Simulation summary

Formula, Symmetry, Method, Cell volume per atom [A^3/atom]
tetragonal Ni2K5O4F, P4/ncc, r²SCAN+U, 20.1